First-principles data

cadmium bromide, nanosheet, on the lattice of HgBr2
functional: PBEsol
electron affinity: 4.05 eV

MoWTe4, nanosheet, +1.5% biaxial strain in its plane
functional: LDA
electron affinity: 4.04 eV

InSbSeTe2, nanosheet
functional: LAK
electron affinity: 4.72 eV

SnGeS4, sheet, +2% uniaxial strain in its plane, at right angles to a shortest lattice vector
functional: HSEsol
electron affinity: 5.53 eV